Computed values

crystal	case	method	remark	log10 of the uptake rate on TiN(100) over that on SiO2 (150 °C)
bare TiN(100) versus amorphous SiO2 with 4.1 OH per nm²	initial uptake of (cyclopentadienyl)tris(dimethylamido)hafnium with no inhibitor, precursor at 10 Pa	transition-state theory on rev-vdW-DF2//r2SCAN+rVV10 (no better than guessing on published processes)	this method missed its lab check on sticking probabilities; first steps on ideal surfaces, not a film's selectivity; one patch of a glass that a learned potential made; the slab has a lower form; this approach missed its lab check on selectivity; uptake on TiN(100) may be too high	-2.9